formula & system & theory & remark & ΔE_vac relative to the adsorbate-free surface [eV] \\
\hline
HfO2(001) (monoclinic, clean surface) & intact adsorbed AlMe2Cl, coverage 0.95 per nm² & r²SCAN on r²SCAN+rVV10 geometries & the surface is metastable, as it has a lower form; a bond of the surface opens & 0.32 \\
dried amorphous SiO2 surface with strained, exposed Si and a free OH density of 1.4 nm⁻² & intact adsorbed (benzene)(1,3-cyclohexadiene)ruthenium, coverage 0.69 per nm² & r²SCAN on r²SCAN+rVV10 geometries & one small patch, and a learned potential made the glass; the surface is metastable, as it has a lower form & -2.06 \\